Relaxed structures from a DFT study of the aqueous oxidation of the Ge-Ge bond of Ge(OH)F2-GeH3 (a cluster model of germanium) by peracetic acid; 3 further explicit waters, multistep oxidation

They can include metastable forms and fragments. Learned potentials proposed many of the starting structures.

The reactants' complex (2 C, 2 F, 2 Ge, 14 H and 7 O atoms, singlet), relaxed in B3LYP-D4 in a continuum of water:
27
pbc="F F F"
O -1.806 -2.57 0.339
Ge -0.873 -1.468 1.368
F -1.234 -2.219 2.953
F 0.826 -2.062 1.274
Ge -1.118 0.966 1.46
O 0.05 -0.842 -1.21
O -0.585 0.222 -1.926
C -1.856 -0.071 -2.244
C -2.502 1.072 -2.964
O -2.393 -1.124 -1.955
O 3.086 1.399 1.113
O 2.46 -0.525 2.958
O 2.486 -0.026 -1.102
H -1.974 -2.151 -0.537
H -1.399 1.295 2.929
H 0.201 1.549 0.956
H -2.303 1.285 0.546
H 1.008 -0.48 -1.166
H -3.035 0.679 -3.841
H -3.242 1.522 -2.283
H -1.773 1.834 -3.266
H 2.447 2.116 1.241
H 2.88 0.743 1.826
H 1.979 -1.179 2.415
H 3.228 -1.002 3.306
H 2.697 0.541 -0.312
H 2.742 0.497 -1.877

The products' complex (2 C, 2 F, 2 Ge, 14 H and 7 O atoms, singlet), relaxed in B3LYP-D4 in a continuum of water:
27
pbc="F F F"
O -1.883 0.951 -1.252
Ge -1.493 0.461 0.429
F -2.362 1.927 1.123
F -2.662 -0.584 1.272
Ge 0.276 2.07 2.591
O 0.045 0.872 1.22
O -0.678 -1.08 -0.379
C -0.004 -2.076 0.112
C -0.251 -2.52 1.525
O 0.828 -2.658 -0.611
O 2.243 0.755 -0.385
O 1.679 -0.866 -2.275
O -0.38 0.165 -3.385
H -2.344 1.805 -1.266
H 0.069 3.484 2.032
H -0.723 1.71 3.698
H 1.732 1.811 3.001
H 1.95 -0.174 -1.557
H -1.305 -2.815 1.637
H 0.406 -3.358 1.787
H -0.074 -1.678 2.212
H 1.436 0.801 0.191
H 2.408 1.666 -0.672
H 0.866 -0.456 -2.761
H 1.325 -1.654 -1.729
H -0.165 0.946 -3.919
H -0.941 0.497 -2.638

An intermediate (2 C, 2 F, 2 Ge, 14 H and 7 O atoms, singlet), relaxed in B3LYP-D4 in a continuum of water:
27
pbc="F F F"
O 0.86 0.061 -2.534
Ge 2.147 1.265 -1.562
F 1.472 0.74 0.104
F 0.877 2.646 -1.718
Ge -0.45 -2.624 1.152
O -1.224 3.029 -0.206
O -0.639 2.752 1.068
C -0.917 1.507 1.519
C -0.318 1.294 2.874
O -1.58 0.701 0.9
O 1.125 -1.959 0.504
O -1.646 0.226 -1.829
O 1.494 -2.439 -2.115
H -2.08 0.945 -2.315
H -0.165 -4.129 1.243
H -0.709 -1.991 2.526
H -1.563 -2.306 0.142
H -0.446 2.888 -0.814
H -1.141 1.157 3.594
H 0.27 0.366 2.846
H 0.311 2.136 3.185
H -1.677 0.501 -0.885
H 1.148 -0.979 0.455
H 1.117 -0.918 -2.454
H -0.116 0.138 -2.259
H 1.423 -2.367 -1.124
H 2.425 -2.638 -2.298

An intermediate (2 C, 2 F, 2 Ge, 14 H and 7 O atoms, singlet), relaxed in B3LYP-D4 in a continuum of water:
27
pbc="F F F"
O 0.888 0.083 -3.041
Ge 1.56 1.791 -2.521
F -0.161 2.494 -2.137
F 1.716 1.173 -0.727
Ge 1.482 -3.342 -0.643
O 0.178 -0.038 0.943
O 0.392 0.642 2.177
C -0.68 1.384 2.549
C -0.45 1.995 3.897
O -1.679 1.502 1.871
O -0.112 -2.536 -0.196
O -1.122 -1.004 -1.998
O -2.092 1.096 -0.9
H 0.985 -0.07 -3.995
H 2.501 -2.225 -0.911
H 1.882 -4.228 0.546
H 1.122 -4.145 -1.896
H 0.774 0.459 0.306
H -1.106 1.48 4.617
H 0.593 1.898 4.221
H -0.747 3.053 3.858
H -0.751 -1.649 -1.293
H 0.018 -1.855 0.495
H -0.289 -0.575 -2.467
H -1.572 -0.222 -1.501
H -1.892 1.133 0.061
H -1.439 1.706 -1.315

An intermediate (2 C, 2 F, 2 Ge, 14 H and 7 O atoms, singlet), relaxed in B3LYP-D4 in a continuum of water:
27
pbc="F F F"
O -0.323 1.153 0.037
Ge -0.785 -0.805 0.588
F -1.985 -0.046 1.765
F -0.897 -2.414 1.483
Ge -2.193 -1.313 -1.35
O 0.931 -1.306 -0.248
O 2.084 -1.009 0.548
C 1.777 -0.515 1.728
C 2.932 -0.212 2.607
O 0.591 -0.331 2.044
O -2.281 2.622 1.153
O -0.116 1.484 -2.571
O 1.608 -0.6 -2.838
H -0.99 1.806 0.386
H -3.233 -2.362 -0.919
H -1.332 -1.863 -2.497
H -2.895 -0.017 -1.789
H -0.272 1.288 -0.961
H 2.815 -0.786 3.539
H 3.881 -0.462 2.118
H 2.901 0.859 2.86
H -2.465 1.802 1.65
H -1.998 3.265 1.821
H -0.962 1.267 -2.992
H 0.488 0.731 -2.8
H 1.402 -0.925 -1.932
H 1.316 -1.31 -3.43

An intermediate (2 C, 2 F, 2 Ge, 14 H and 7 O atoms, singlet), relaxed in B3LYP-D4 in a continuum of water:
27
pbc="F F F"
O -0.558 1.755 1.498
Ge -1.097 0.032 1.803
F -1.496 0.479 3.576
F 0.274 -0.973 2.389
Ge -3.229 -0.977 1.196
O -0.341 -0.179 -0.077
O 0.093 -1.512 -0.334
C 1.424 -1.631 -0.36
C 1.845 -3.046 -0.606
O 2.195 -0.695 -0.196
O 1.73 1.84 0.334
O 1.208 2.909 -1.906
O -0.724 1.113 -2.424
H -0.725 2.309 2.278
H -3.873 -0.05 0.155
H -4.116 -1.114 2.442
H -2.917 -2.348 0.579
H -0.655 0.613 -1.571
H 0.993 -3.69 -0.854
H 2.585 -3.058 -1.419
H 2.334 -3.417 0.308
H 0.839 1.888 0.837
H 1.856 0.857 0.134
H 1.574 2.303 -0.584
H 1.922 2.815 -2.555
H -1.622 1.476 -2.435
H 0.481 2.297 -2.209

An intermediate (2 C, 2 F, 2 Ge, 14 H and 7 O atoms, singlet), relaxed in B3LYP-D4 in a continuum of water:
27
pbc="F F F"
O 0.617 1.018 1.163
Ge -0.675 -0.344 1.368
F -0.993 0.379 3.078
F 0.034 -1.777 2.177
Ge -2.97 -0.002 0.592
O 0.091 -1.21 -0.228
O -0.212 -0.372 -1.352
C -0.751 -1.055 -2.388
C -1.101 -0.115 -3.503
O -0.929 -2.254 -2.379
O 2.886 0.72 0.102
O 2.692 -1.855 -0.665
O 0.678 2.555 3.255
H 0.727 1.653 1.949
H -3.107 1.5 0.31
H -3.883 -0.436 1.745
H -3.202 -0.842 -0.668
H 0.044 1.96 3.699
H -2.193 0.033 -3.482
H -0.606 0.857 -3.393
H -0.834 -0.581 -4.461
H 2.974 1.269 -0.693
H 1.537 0.863 0.691
H 2.947 -0.222 -0.214
H 3.017 -2.486 -0.005
H 1.49 2.505 3.784
H 1.724 -1.762 -0.482

An intermediate (2 C, 2 F, 2 Ge, 14 H and 7 O atoms, singlet), relaxed in B3LYP-D4 in a continuum of water:
27
pbc="F F F"
O 2.218 -0.245 -2.706
Ge 1.863 1.471 -3.413
F 0.006 1.108 -3.419
F 1.717 2.269 -1.668
Ge -1.924 -2.42 0.713
O -0.009 2.361 0.22
O 0.57 1.474 1.185
C -0.343 1.053 2.096
C 0.297 0.107 3.066
O -1.5 1.407 2.081
O 1.485 -0.977 -0.273
O -0.952 -1.482 -0.597
O -1.732 0.782 -1.412
H 3.117 -0.531 -2.938
H -0.835 -3.246 1.395
H -2.562 -1.346 1.591
H -2.921 -3.231 -0.115
H 0.688 2.314 -0.504
H -0.043 -0.911 2.818
H 1.392 0.142 3.016
H -0.052 0.35 4.079
H 1.797 -0.696 -1.184
H 1.488 -0.161 0.257
H 0.07 -1.313 -0.424
H -1.338 -0.574 -0.924
H -1.346 1.384 -0.742
H -1.151 0.914 -2.199

The products' complex (2 C, 2 F, 2 Ge, 14 H and 7 O atoms, singlet), relaxed in B3LYP-D4 in a continuum of water:
27
pbc="F F F"
O -0.714 1.56 -0.141
Ge -1.15 -0.173 0.661
F -2.345 0.707 1.624
F -1.566 -1.72 1.527
Ge -2.426 -2.4 -1.246
O -1.599 -0.78 -0.934
O 1.34 -1.633 0.111
C 1.479 -0.888 1.072
C 2.747 -0.732 1.859
O 0.489 -0.115 1.508
O -0.349 3.477 1.607
O 1.411 1.506 -1.604
O 0.238 -0.481 -2.99
H -0.593 2.292 0.546
H -3.721 -2.423 -0.426
H -1.443 -3.513 -0.867
H -2.679 -2.325 -2.757
H 0.142 1.553 -0.704
H 3.513 -1.426 1.493
H 3.102 0.306 1.761
H 2.546 -0.912 2.925
H -1.182 3.791 1.994
H 0.166 3.151 2.363
H 1.12 0.772 -2.208
H 2.162 1.147 -1.105
H -0.236 -0.172 -3.777
H -0.453 -0.569 -2.292

A reactant or product on its own (2 F, 2 Ge, 4 H and 2 O atoms, singlet), relaxed in B3LYP-D4 in a continuum of water:
10
pbc="F F F"
O -0.116 1.971 -0.04
Ge -1.178 0.586 0.117
F -1.973 0.593 1.679
F -2.546 0.718 -0.968
O -0.39 -0.92 -0.15
Ge 1.406 -1.361 -0.185
H -0.555 2.823 0.129
H 2.036 -0.716 1.055
H 1.954 -0.803 -1.503
H 1.361 -2.89 -0.133
